Simulation summary

compound  system  theory  remark  ground-state partial charge on Ta from Bader analysis [e]  Ta Bader charge (core-hole state, incl. hole charge) [e]
pristine tantalum (110) substrate  surface Ta atom (bonded to 10 Ta, and to 2 C and O of the adsorbate; level with the adsorbate-free surface's top heavy atom) beside the adsorbed product of the step Mo(CO)6 → Mo(CO)5* + CO*, adsorbate coverage of 0.81 per nm²  r2SCAN on r2SCAN+rVV10 geometries  the product may have lower forms  0.75  0.05